Calculated properties

MgS (F-43m) was studied in DD-r2SCANH, where its calculated band gap equals 5.7 eV. In experiments on NiTe2 (P-3m1), the formation enthalpy is -21 kcal/mol (298 K). 1T-NiTe₂ (P-3m1) was studied in r2SCAN, where its formation energy equals -0.2 eV per atom. Be₂MgF₆ (C2) was studied in r2SCAN+U, scaled to measurement, where its energy of Mn²⁺'s emission from r2SCAN+U equals 2.50 eV. SnMgTlCsO₄ (R3) was studied in HSE06, where its calculated least direct gap equals 4.47 eV and its energy above competing phases equals 70 meV/atom. Within r2SCAN, WTl₂O₆ (P2₁/c) is found to have a density of 9.69 g/cm³, an energy above competing phases of 25 meV/atom and a cohesive energy of 4.68 eV/atom. Within r2SCAN+rVV10, against HSE06's band edges, As on the Se site (As_Se) in LaNaSe₂ (R-3m) is found to have a defect's deepest level, from the nearer band edge of 1.11 eV, a defect's donor level, below the conduction-band bottom of 2.39 eV and a dopant acceptor level above the valence-band top of 1.11 eV. Sn₅Al₃Ir₈Ta₈Li₃ (R3m) was studied in r2SCAN, where its formation energy equals -0.7 eV per atom. Within r2SCAN, SnPtTe (Pbca) is found to have a shear modulus of 55 GPa and a Young's modulus of 140 GPa.